Computed values

We ran SCAN on Sc2Ti3N4 (P-3m1) (ε_biax = -1% in the (0001) plane) and found that its density of states within about 0.2 eV of the Fermi energy is 0.420 states/eV per atom.

When a sheet of TaMoS2Se2 (+1% uniaxial strain along a shortest lattice vector) is calculated with r2SCAN+rVV10, the density of states within about 0.2 eV of the Fermi energy is 0.437 states/eV per atom.

We ran r2SCAN on Sr2Cr2O5 (Pmmm) (spin-paired calculation) (remark: doubtful) and found that its density of states within about 0.2 eV of the Fermi energy is 0.627 states/eV per atom.

We ran vdW-DF3-opt1 on RuBi2 (Fm-3m) and found that its density of states within about 0.2 eV of the Fermi energy is 0.717 states/eV per atom, its Fermi velocity averaged over the Fermi surface is 5.543 10⁵ m/s and its relative energy vs. the C2/m polymorph is 113.3 meV/atom.

When ScZrP2 (R-3m) (-2.4% [0001] uniaxial strain) is calculated with optB88-vdW, the density of states within about 0.2 eV of the Fermi energy is 0.387 states/eV per atom and the Fermi velocity averaged over the Fermi surface is 6.030 10⁵ m/s.

When URuGa (P-62m) (+2.25% uniaxial strain along [0001], other dimensions held) is calculated with r2SCAN, the density of states within about 0.2 eV of the Fermi energy is 1.077 states/eV per atom, the spin polarization near the Fermi level is 31.71 % and the maximum site-projected spin moment is 2.023 μB.

We ran r2SCAN on NbV4Rh (F-43m) and found that its density of states within about 0.2 eV of the Fermi energy is 1.214 states/eV per atom.

We ran rVV10 on NbSn2S6 (R-3) and found that its density of states within about 0.2 eV of the Fermi energy is 0.308 states/eV per atom, its Hill-averaged shear modulus GH is 19.91 GPa, its isotropic Young's modulus in the Voigt–Reuss–Hill (VRH) scheme is 50.64 GPa, its elastic stiffness constant C11 is 111.6 GPa, its elastic stiffness constant C12 is 34.56 GPa and its elastic stiffness constant C13 is 17.69 GPa.

We ran PBEsol on Fe2Co3Ni2 (R3m) (cell parameters taken from Ru2Co3Ni2) and found that its density of states within about 0.2 eV of the Fermi energy is 1.212 states/eV per atom, its spin polarization near the Fermi level is -71.53 % and its maximum site-projected spin moment is 2.572 μB.

When ZrTiPd2 (P4/mmm) is calculated with r2SCAN, the density of states within about 0.2 eV of the Fermi energy is 0.814 states/eV per atom and the Fermi velocity averaged over the Fermi surface is 4.105 10⁵ m/s.

When Fe2Pd3Ni3 (Pmmm) (-3% biaxial strain in (001), no Poisson relaxation) is calculated with PBEsol, the density of states within about 0.2 eV of the Fermi energy is 0.809 states/eV per atom, the spin polarization near the Fermi level is -61.78 %, the maximum site-projected spin moment is 2.990 μB, the magnetocrystalline anisotropy energy E_MCA (positive favors an easy axis) is 0.037 meV/atom, the magnetocrystalline anisotropy energy density (positive for an easy axis) is 0.514 MJ/m³ and the μ_orb of the most magnetic element is 0.060 μB.

We ran BEEF-vdW on MoRu2Ni (P4/mmm) (on the lattice of NbRu2Ni) and found that its density of states within about 0.2 eV of the Fermi energy is 0.839 states/eV per atom, its Fermi velocity averaged over the Fermi surface is 3.853 10⁵ m/s and its maximum site-projected spin moment is 0.000 μB.

We ran HSE06 on SrPtSb (P63/mmc) and found that its density of states within about 0.2 eV of the Fermi energy is 0.549 states/eV per atom.

When AlB2-type TiB2 (P6/mmm) is calculated with rVV10, the density of states within about 0.2 eV of the Fermi energy is 0.138 states/eV per atom.

When Mg2AlO4 (I4/mmm) is calculated with r2SCAN-L, the density of states within about 0.2 eV of the Fermi energy is 0.589 states/eV per atom.

When TaMn2Ga (P4/mmm) (ε_biax = +2.4% in the (001) plane) is calculated with LDA, the density of states within about 0.2 eV of the Fermi energy is 0.789 states/eV per atom, the Fermi velocity averaged over the Fermi surface is 2.318 10⁵ m/s, the spin polarization near the Fermi level is -68.67 %, the maximum site-projected spin moment is 1.003 μB, the magnetocrystalline anisotropy energy E_MCA (positive favors an easy axis) is 0.238 meV/atom and the magnetocrystalline anisotropy energy density (positive for an easy axis) is 2.943 MJ/m³.